First-principles data

r2SCAN run on tetragonal BaAgSn [P4/nmm, no. 129] finished: resistivity from phonons at 300 K (in the basal plane) = 37.14 μΩ cm, resistivity from phonons at 300 K (along c) = 918.6 μΩ cm, electron-phonon coupling constant λ = 0.464, electrons' mean free path at 300 K = 4.730 nm
r2SCAN run on rhombohedral AlBN2 [R3m, no. 160], biaxial ε_∥ = +2%, (0001) plane finished: energy relative to the unstrained cell = 11.29 meV/atom, mean in-plane stress, positive in tension = 11.06 GPa
HSE06 run on beta-NaS [P63/mmc] finished: highest zone-centre vibration of the computed cell = 472.3 cm⁻¹
DSH run on rhombohedral YScIn2N4 [R-3m, no. 166], pressure: 15 GPa finished: calculated smallest direct gap = 3.808 eV
r2SCAN run on hexagonal Rh6ZnGaSn4 [P6/mmm, no. 191] finished: volume = 18.7 Å³/atom
LDA run on orthorhombic tricopper germanide, biaxial ε_∥ = +1%, (010) plane finished: density of states within about 0.2 eV of the Fermi level = 0.282 states/eV per atom
CAM-B3LYP run on tetragonal AcAgOSe [P4/nmm, no. 129] finished: lowest optical phonon at the zone centre (negative if imaginary) = 38.91 cm⁻¹
r²SCAN+D3(BJ) run on orthorhombic Lu2Sc2S4Br3Cl [Fmm2, no. 42] finished: volume = 26.0 Å³/atom
r2SCAN run on YBi3O2S4 [Cm] finished: hole mass (harmonic mean over directions) = 0.816 m_e, highest zone-centre vibration of the computed cell = 479.4 cm⁻¹
r²SCAN-L run on orthorhombic Mn3B4 [Immm, no. 71] finished: net magnetic moment = 0.88 μB/atom
LDA run on tetragonal TaCuGa2 [P4/mmm, no. 123] finished: lowest optical phonon at the zone centre (negative if imaginary) = 109.5 cm⁻¹
LDA run on tetragonal Ga2SbTe4 [I4/m, no. 87] finished: density of states within about 0.4 eV of the Fermi level = 0.529 states/eV per atom
HSE06 run on monoclinic Cd2Hg2SeS3 [C2, no. 5] finished: volume = 26.6 Å³/atom
PBEsol run on IrNiGe [P4/nmm] finished: lowest optical phonon at the zone centre (negative if imaginary) = 67.54 cm⁻¹, resistivity from phonons at 300 K (in the basal plane) = 79.76 μΩ cm, resistivity from phonons at 300 K (along c) = 62.55 μΩ cm, electron-phonon coupling constant λ = 0.773, electrons' mean free path at 300 K = 1.593 nm
r2SCAN run on tetragonal MgCu2SiS4 [I-42m, no. 121], biaxial ε_∥ = +1.5%, (001) plane finished: lowest optical phonon at the zone centre (negative if imaginary) = 86.39 cm⁻¹, mean electronic relative permittivity = 6.052, long-wavelength refractive index (mean over directions) = 2.460, birefringence (extraordinary less ordinary index) = 0.057
rMS-RPBEl run on cubic TaV2Ru [F-43m, no. 216] finished: density of states within about 0.2 eV of the Fermi level = 0.652 states/eV per atom, mean Fermi velocity = 4.404 10⁵ m/s